Calculated properties

Task: estimate the DFT (PBEsol) result for a (001)-oriented surface of monoclinic ScBiO4 in P2/c (8.0 Å slab).
Answer: valence band maximum below the vacuum level 6.9 eV